DFT results

r²SCAN gives rhombohedral AgBiSe2(10-14) (AgBiSe2-terminated, with AgBiSe2 beneath) an out-of-plane displacement of outer selenium atoms (positive away from the slab centre) of -0.04 Å, an out-of-plane displacement of outer bismuth atoms (positive away from the slab centre) of -0.05 Å and an out-of-plane displacement of outer silver atoms (positive away from the slab centre) of -0.11 Å.
r²SCAN predicts that Sc2Cr4Si5(101) (Ibam) (Si-terminated, with Sc beneath) has an out-of-plane displacement of outer silicon atoms (positive away from the slab centre) of -0.12 Å.
r²SCAN predicts that the (001) surface of ScTaGe (P4/nmm) (ending in Sc over Ge) has an out-of-plane displacement of outer scandium atoms (positive away from the slab centre) of -0.15 Å.
r²SCAN gives the (110) surface of MgAl4O7 (C2/c) (ending in O over Al) an out-of-plane displacement of outer oxygen atoms (positive away from the slab centre) of 0.05 Å.
r²SCAN+U predicts that the (100) surface of α-FeO(OH) (O-terminated, with H beneath) has an out-of-plane displacement of outer oxygen atoms (positive away from the slab centre) of 0.06 Å.
r²SCAN+rVV10 predicts that Tl3BiCl6(101) (P42/m) (terminated by half a layer of Tl, with Cl and Tl beneath) has an out-of-plane displacement of outer thallium atoms (positive away from the slab centre) of -0.11 Å.
r²SCAN predicts that Ga2GeO4(100) (Ama2) (terminated by half a layer of GeO, with O beneath) has an out-of-plane displacement of outer germanium atoms (positive away from the slab centre) of -0.32 Å and an out-of-plane displacement of outer oxygen atoms (positive away from the slab centre) of -0.05 Å.
r²SCAN gives BaHgSn(11-24) (P63/mmc) (BaHgSn-terminated, with BaHgSn beneath) an out-of-plane displacement of outer mercury atoms (positive away from the slab centre) of -0.29 Å, an out-of-plane displacement of outer tin atoms (positive away from the slab centre) of 0.21 Å and an out-of-plane displacement of outer barium atoms (positive away from the slab centre) of -0.07 Å.
r²SCAN predicts that Ag2GeS3(010) (Cc) (S-terminated, with GeS beneath) has an out-of-plane displacement of outer sulfur atoms (positive away from the slab centre) of 0.18 Å.
r²SCAN+rVV10 gives the (010) surface of Bi(HSeO3)(SeO3) (Cmc21) (O-terminated, with H beneath) an out-of-plane displacement of outer oxygen atoms (positive away from the slab centre) of 0.07 Å.
r²SCAN gives Y2Ni2In(001) (Cmmm) (terminated by half a layer of Y, with Ni2In beneath) an out-of-plane displacement of outer yttrium atoms (positive away from the slab centre) of -0.22 Å.
r²SCAN+rVV10 predicts that MgZn2Te3(010) (Cc) (MgZnTe2-terminated, with ZnTe beneath) has an out-of-plane displacement of outer tellurium atoms (positive away from the slab centre) of 0.21 Å, an out-of-plane displacement of outer magnesium atoms (positive away from the slab centre) of -0.52 Å and an out-of-plane displacement of outer zinc atoms (positive away from the slab centre) of -0.56 Å.
r²SCAN gives ZnSeO3(001) (Pbca) (O-terminated, with Zn beneath) an out-of-plane displacement of outer oxygen atoms (positive away from the slab centre) of -0.06 Å.
r²SCAN gives Ti2ZnGa3(010) (Cmmm) (Ga-terminated, with Ti beneath) an out-of-plane displacement of outer gallium atoms (positive away from the slab centre) of 0.05 Å.
r²SCAN+rVV10 predicts that the (100) surface of K2OsCOBr5 (Pnma) (ending in O over Br, C and OsBr2) has an out-of-plane displacement of outer oxygen atoms (positive away from the slab centre) of 0.36 Å.
r²SCAN+U+rVV10 predicts that the (20-1) surface of V2O3(OH)2 (C2/m) (ending in half a plane of O over H) has an out-of-plane displacement of outer oxygen atoms (positive away from the slab centre) of 0.17 Å.
r²SCAN+rVV10 predicts that C14H8AgN5(13-1) (C2/c) (NH-terminated, with H, H, NH and 2 H beneath) has an out-of-plane displacement of outer hydrogen atoms (positive away from the slab centre) of 0.21 Å and an out-of-plane displacement of outer nitrogen atoms (positive away from the slab centre) of 0.08 Å.
r²SCAN gives AgNi(SO4)2(10-14) (R-3) (O-terminated, with O and O beneath) an out-of-plane displacement of outer oxygen atoms (positive away from the slab centre) of -0.27 Å.
r²SCAN gives MgIn8(110) (I4/mmm) (terminated by 3 In, with MgIn2 beneath) an out-of-plane displacement of outer indium atoms (positive away from the slab centre) of 0.06 Å.
r²SCAN gives ZnAlCrS4(101) (Imma) (terminated by half a layer of Al, with Zn beneath) an out-of-plane displacement of outer aluminum atoms (positive away from the slab centre) of -0.68 Å.
r²SCAN predicts that L21 Rh2CuSn(100) (terminated by half a layer of Rh, with CuSn beneath) has an out-of-plane displacement of outer rhodium atoms (positive away from the slab centre) of -0.28 Å.
r²SCAN gives the (103) surface of Sc4In2O (I4/mmm) (ending in half a plane of ScO over In) an out-of-plane displacement of outer scandium atoms (positive away from the slab centre) of -0.01 Å and an out-of-plane displacement of outer oxygen atoms (positive away from the slab centre) of -0.26 Å.
r²SCAN gives kappa-phase Zr9Mo4B(0001) (terminated by half a layer of Mo, with 3 Zr beneath) an out-of-plane displacement of outer molybdenum atoms (positive away from the slab centre) of -0.33 Å.
r²SCAN gives Sr2YTaO6(10-1) (P21/c) (O-terminated, with O and O beneath) an out-of-plane displacement of outer oxygen atoms (positive away from the slab centre) of -0.36 Å.